Computed values

According to RPBE//rev-vdW-DF2, atomic silicon adsorbed as a layer on Mo(321) (lateral cell area: 1.11 nm²) has an adlayer formation energy per adsorbate at 13.5/nm², with gaseous SiH4 and H2 as reference states of -0.81 eV and an adlayer formation energy per adsorbate at 16.2/nm², with gaseous SiH4 and H2 as reference states of -0.67 eV. According to r2SCAN+rVV10//rev-vdW-DF2, the C(ads) layer on Si/Ti-terminated TiSi2(131) (C54 structure with a < b < c) (lateral cell area: 1.11 nm²) (remark: not checked against measurements; the surface itself rearranges; lies above a mixture of thinner and denser layers in rev-vdW-DF2; may be far too high, as forms that rebuild the surface were set aside) has an adlayer formation energy per adsorbate at 9.0/nm², with gaseous CH4 and H2 as reference states of 2.09 eV. At the r2SCAN+rVV10//rev-vdW-DF2 level, CH3C adsorbed on Ru(10-15) (lateral cell area: 1.35 nm²) shows an adlayer formation energy per adsorbate at 10.3/nm², with gaseous CH4 and H2 as reference states of 1.56 eV, an adlayer formation energy per adsorbate at 11.1/nm², with gaseous CH4 and H2 as reference states of 1.71 eV and an adlayer formation energy per adsorbate at 11.8/nm², with gaseous CH4 and H2 as reference states of 1.89 eV. According to RPBE//rev-vdW-DF2, an adlayer of atomic Ni on Ni/Si-terminated NiSi(111) (1.16 nm² cell) (remark: not checked against measurements; the surface itself rearranges; at best metastable in rev-vdW-DF2; may be far too high, as forms that rebuild the surface were set aside) has a ΔE_f per adsorbate at 18.1 nm^-2 vs. Ni(s), mean of -0.06 eV and a ΔE_f per adsorbate at 23.3 nm^-2 vs. Ni(s), mean of 0.01 eV. According to rev-vdW-DF2, atomic aluminum adsorbed as a layer on Ir(100) (lateral cell area: 1.19 nm²) (remark: not checked against measurements) has a ΔE_f per adsorbate at 11.8 nm^-2 vs. Al(s), mean of -1.52 eV and a ΔE_f per adsorbate at 13.4 nm^-2 vs. Al(s), mean of -1.38 eV. At the RPBE//rev-vdW-DF2 level, an adlayer of Cp on Si-terminated hexagonal MoSi2(10-11) (lateral cell area: 1.78 nm²) (remark: not checked against measurements; the surface itself rearranges) shows an adlayer formation energy per adsorbate at 2.2/nm², with gaseous CH4 and H2 as reference states of 7.05 eV, an adlayer formation energy per adsorbate at 2.8/nm², with gaseous CH4 and H2 as reference states of 7.12 eV, an adlayer formation energy per adsorbate at 3.4/nm², with gaseous CH4 and H2 as reference states of 7.12 eV, an adlayer formation energy per adsorbate at 3.9/nm², with gaseous CH4 and H2 as reference states of 7.23 eV, an adlayer formation energy per adsorbate at 4.5/nm², with gaseous CH4 and H2 as reference states of 7.41 eV and an adlayer formation energy per adsorbate at 5.6/nm², with gaseous CH4 and H2 as reference states of 7.98 eV.